First-principles data

- tetragonal Cr5As4 (I4/m, no. 87): r²SCAN + spin-orbit coupling magnetocrystalline anisotropy K 0.41 MJ/m³, anisotropy energy E_ani 0.077 meV per magnetic atom
- orthorhombic Pd3CoFe2 (Cmmm, no. 65): r²SCAN + spin-orbit coupling magnetocrystalline anisotropy K 0.34 MJ/m³, anisotropy energy E_ani 0.058 meV per magnetic atom, anisotropy field B_a 0.63 T, magnetic hardness parameter κ 0.48, upper bound on (BH)_max 376 kJ/m³